{"formula": "loss of CO from Co(CO)3(NO) to give Co(CO)2(NO) in the gas phase", "xc": "B2GP-PLYP-D3(BJ)//ωB97X-D3(BJ)", "remark": "not checked against measurements", "bond dissociation energy at 0 K [eV]": 1.64}
{"formula": "ClOF → ClF + O (gas phase)", "xc": "B2GP-PLYP-D3(BJ)//ωB97X-D3(BJ)", "remark": "not checked against measurements", "bond dissociation energy at 0 K [eV]": 1.61}
{"formula": "the gas-phase dissociation RuBr2(CO)3 → RuBr(CO)3 + Br", "xc": "r2SCAN-D4//ωB97X-D3(BJ)", "remark": "not checked against measurements", "bond dissociation energy at 0 K [eV]": 2.71}
{"formula": "gas-phase dissociation tBuI → CH3CICH3 + CH3", "case": "parent molecule: tert-butyl iodide", "xc": "CCSD(T)//ωB97X-D3(BJ)", "remark": "not checked against measurements", "bond dissociation energy at 0 K [eV]": 3.72}
{"formula": "the gas-phase dissociation SbCl2(NMe2) → SbCl(NMe2) + Cl", "xc": "PBE0-D3(BJ)//ωB97X-D3(BJ)", "remark": "not checked against measurements", "bond dissociation energy at 0 K [eV]": 3.50}
{"formula": "loss of OH from Zn(OH)2 to give Zn(OH) in the gas phase", "xc": "r2SCAN-D4//ωB97X-D3(BJ)", "remark": "not checked against measurements", "bond dissociation energy at 0 K [eV]": 4.09}
{"formula": "the gas-phase dissociation CHBrI → CBrI + H", "xc": "B2GP-PLYP-D3(BJ)//ωB97X-D3(BJ)", "remark": "not checked against measurements", "bond dissociation energy at 0 K [eV]": 3.81}
{"formula": "gas-phase dissociation B(SiMe3)Cl2 → B(SiMe3)Cl + Cl", "xc": "PBE0-D3(BJ)//ωB97X-D3(BJ)", "remark": "not checked against measurements", "bond dissociation energy at 0 K [eV]": 5.05}
{"formula": "gas-phase dissociation MeCp → C5H4 (SMILES [C]1C=CC=C1) + CH3", "case": "parent molecule: methylcyclopentadienyl radical", "xc": "CCSD(T)//ωB97X-D3(BJ)", "remark": "not checked against measurements", "bond dissociation energy at 0 K [eV]": 4.47}
{"formula": "ICl2 → ICl + Cl (gas phase)", "xc": "B2GP-PLYP-D3(BJ)//ωB97X-D3(BJ)", "remark": "not checked against measurements", "bond dissociation energy at 0 K [eV]": 0.85}
{"formula": "MoFCl4 → MoFCl3 + Cl (gas phase)", "xc": "CCSD(T)//ωB97X-D3(BJ)", "remark": "not checked against measurements; some of this molecule's thresholds have a large triples correction", "bond dissociation energy at 0 K [eV]": 2.08}
{"formula": "loss of CH3 from CF3CF2CH3 to give C2F5 in the gas phase", "case": "parent molecule: 1,1,1,2,2-pentafluoropropane", "xc": "ωB97M-V//ωB97X-D3(BJ)", "remark": "not checked against measurements", "bond dissociation energy at 0 K [eV]": 4.28}